First-principles data

| crystal | symmetry | system | theory | surface energy σ [J/m^2] |
|---|---|---|---|---|
| Th2O2Se (10-12) | P-3m1, No. 164 | - | DFT-r2SCAN | 0.88 |
| ScVRu2 | P4/mmm | (102) surface | DFT-r2SCAN | 2.42 |
| Be19MgS20 (010) | Cc, No. 9 | - | DFT-r2SCAN | 0.52 |
| Co2Cu2Te5Se (021) | Pmmn, No. 59 | - | DFT-r2SCAN | 0.37 |